First-principles data

KBa$_{3}$Nd$_{2}$Zn$_{12}$ (Imm2)
functional: r²SCAN
remark: 4f moments left out
magnetic moment: 0.0 μB per atom

MgCdC (F-43m)
functional: r²SCAN
magnetic moment: 0.0 μB per atom

K3LaP6 (R-3c)
functional: r²SCAN+rVV10
magnetic moment: 0.0 μB per atom

NbMoB (Fmmm)
functional: PBE
magnetic moment: 0.0 μB per atom

eta-TiNi3 (P63/mmc)
functional: r²SCAN
magnetic moment: 0.0 μB per atom

ErTmN$_{2}$ (R-3m)
functional: PBEsol
remark: 4f moments left out
magnetic moment: 0.0 μB per atom

KMn$_{4}$AsSe$_{3}$ (I-4m2)
functional: r²SCAN
magnetic moment: 0.0 μB per atom

Pb2ZrTiO6 (I4mm)
functional: r²SCAN+rVV10
magnetic moment: 0.0 μB per atom